- neutral K atom interacting with a neutral Co atom in vacuum, zero of energy at infinitely separated atoms, lowest electronic state obtained: scalar-relativistic LDA (remark: not checked against measurements) interaction energy ΔE_int at 1.1 Å 35.48 eV, interaction energy ΔE_int at 1.2 Å 21.16 eV, interaction energy ΔE_int at 1.3 Å 12.09 eV, interaction energy ΔE_int at 1.4 Å 6.494 eV, interaction energy ΔE_int at 1.5 Å 3.202 eV, interaction energy ΔE_int at 1.6 Å 1.385 eV
- neutral C atom interacting with a neutral Re atom in vacuum, zero of energy at infinitely separated atoms, lowest electronic state obtained: scalar-relativistic LDA (remark: not checked against measurements; lacks spin-orbit coupling, which matters here) interaction energy ΔE_int at 1.4 Å -4.535 eV, interaction energy ΔE_int at 1.5 Å -6.592 eV